TASK gives Zn$_3$SSe$_2$ (space group No. 119) ((001) biaxial strain, ε = +0.8%) a calculated E$_g$^dir of 3.077 eV.
SCAN predicts that Al2B2P3Sb (space group R3m) has a calculated E$_g$^dir of 0.999 eV.
evGW@r²SCAN gives Li2NaInCl6 (space group R3) (-2.4% biaxial strain in the (10-10) plane, other dimensions held) a calculated E$_g$^dir of 7.374 eV.
PBE0 predicts that Pb5S4Te (space group R-3m) (-2% biaxial strain in the (11-20) plane) has a calculated E$_g$^dir of 1.304 eV, an energy relative to the unstrained structure of 7.423 meV/atom and an average in-plane normal stress (+ tensile, − compressive) of -2.186 GPa.